Calculated properties

Q: What does DFT (r2SCAN) give for TaNb2 in I4/mmm?
A: The a-axis length is 3.303 Å, the cell length c is 9.915 Å, the theoretical density is 11.26 g/cm3, the average nearest-neighbor distance is 2.852 Å and the minimum nearest-neighbour distance is 2.843 Å.

Q: What does DFT (PBEsol) give for Ge substituting for Al (site 2 of 2) in AgCu15Al4 in P4/mmm (25% Ge)?
A: The density of states N(E) averaged over approximately E$_{F}$ ± 0.4 eV is 0.298 states/eV per atom.

Task: estimate the DFT (r2SCAN) result for a neutral germanium vacancy (V$_{\mathrm{Ge}}$) (site 2 of 3) in tetragonal Sr$_{2}$PtNi$_{3}$Ge$_{4}$ in P-4m2 (30-atom cell).
Answer: density of states N(E) averaged over approximately E$_{F}$ ± 0.4 eV 0.620 states/eV per atom

Q: What does vdW-DF2 give for the (001) tetragonal GaSb surface in P4$_{2}$/mnm (4.3 Å film) (remark: doubtful: it includes the strain energy of another functional's geometry)?
A: The surface energy per unit area is 0.3 J/m^2.

Task: estimate the hybrid DFT (HSE06) result for ScNi2Al in Fm-3m (remark: doubtful: it includes the strain energy of another functional's geometry).
Answer: heat of formation -0.7 eV/atom

Q: What does MACE-MPA-0 (machine-learned potential) give for a neutral rhodium antisite on the scandium site (Rh$_{\mathrm{Sc}}$) in cubic Sc$_{2}$Rh$_{6}$B in Fm-3m (36-atom cell, from the pure elements)?
A: The energy of formation is 3.6 eV.

Task: estimate the PET-OMat-S (machine-learned potential) result for tetragonal FeCoPdNi in P4mm.
Answer: C$_{44}$ 106.0 GPa, Voigt-Reuss-Hill Poisson ratio ν$_{VRH}$ 0.295, polycrystalline longitudinal sound velocity 5.382 km/s, v$_{t}$ (polycrystal) 2.901 km/s and θ$_{D}$ from elastic constants 417.3 K

Q: What does DFT (PBEsol) give for monoclinic MnN$_{4}$H$_{8}$Cl$_{2}$ in C2/m?
A: The theoretical largest energy gap near the Fermi level is 1.455 eV and the theoretical energy separation between the highest filled and lowest empty states is 1.455 eV.

Q: What does DFT (PBEsol) give for a thin (010)-oriented layer of Mn$_{2}$Ag$_{2}$AlS$_{6}$ (about 10 Å thick (on the ordered crystal's own axes), with O for the outermost S)?
A: The theoretical electronic band gap is 0.0 eV.

Task: estimate the PET-OMat-S+D3(BJ) (machine-learned potential) result for a neutral arsenic vacancy (V$_{\mathrm{As}}$) (site 3 of 4) in rhombohedral Al$_{4}$B$_{3}$P$_{3}$As$_{4}$ in R3m (56-atom cell, from the pure elements).
Answer: energy of formation 1.9 eV

Task: estimate the hybrid DFT (HSE06) result for aluminum at the germanium position (Al$_{\mathrm{Ge}}$) in rhombohedral IrNiGe$_{2}$Si$_{2}$ in R-3m (1 in 8).
Answer: substitutional energy -1.0 eV

Task: estimate the PET-OMat-S (machine-learned potential) result for orthorhombic PtNi$_{4}$CuAl$_{4}$ in Amm2.
Answer: shear modulus (VRH average) 66.12 GPa, E$_{Hill}$ 175.2 GPa, Voigt-Reuss-Hill Poisson ratio ν$_{VRH}$ 0.325, polycrystalline longitudinal sound velocity 5.633 km/s, v$_{t}$ (polycrystal) 2.871 km/s and θ$_{D}$ from elastic constants 413.2 K